Computed values

[HSE06] Sc₂Te₃ (Fddd), (100)-oriented surface, 6.1-Å-thick slab: EA = 4.11 eV
[r2SCAN] SrTiO₃ (P2₁/m), (100)-oriented surface, 21.5-Å-thick slab: EA = 1.85 eV; vs experiment: SrTiO3 (Pm-3m): electron affinity 3.9 eV
[r2SCAN+SOC] Ga4N3As (Cm), (010) surface, 8.4 Å film: EA = 4.24 eV
[HSE06] SrCaMgP₂, (110)-cut slab, around 8 Å in thickness, indices relative to the ordered structure's axes, outermost Ca exchanged for Ba: EA = 1.40 eV
[r2SCAN+SOC] BaMgH₄ (Cmcm), (110)-oriented surface, 7.9-Å-thick slab: EA = 0.80 eV
[vdW-DF-C09] Ga2SeS (R3m), sheet, 3 layers (remark: doubtful): EA = 3.69 eV
[r2SCAN+D3(BJ)-ATM] K₂CaBr₄ (C2/m), (100)-oriented surface, 6.1-Å-thick slab: EA = 1.26 eV
[HISS] Ga₂AsSb (Pmn2₁), (100)-oriented surface, 10.4-Å-thick slab: EA = 3.90 eV
[r2SCAN] In₄GaP₄As (I4̄m2), (100)-oriented surface, 4.1-Å-thick slab: EA = 3.82 eV
[PBEsol] CdGa₂GeO₆ (C2/c), (001)-oriented surface, 10.5-Å-thick slab: EA = 5.46 eV
[LDA] Ca₂CdO₃ (Immm), (001)-oriented surface, 15.0-Å-thick slab: EA = 1.80 eV
[HSE06] CaMgGe (Pnma), (100)-oriented surface, 18.5-Å-thick slab: EA = 1.80 eV